| Formula | Symmetry | System | Method | Remark | Isotropic ¹²¹Sb hyperfine coupling a [MHz] | Axial ¹²¹Sb hyperfine coupling b (A∥ = a + 2b) [MHz] |
|---|---|---|---|---|---|---|
| C | Fd-3m | Sb on C's site, charge 0, spin 1/2, about C3v symmetry, nucleus: Sb with 7 C at 1.87 to 2.58 Å, part of the defect and with the most spin | DD-PBE0 on HSE06 geometries | the cell is far too small for this state; the isotropic part lacks core polarization | 62.7 | 53.4 |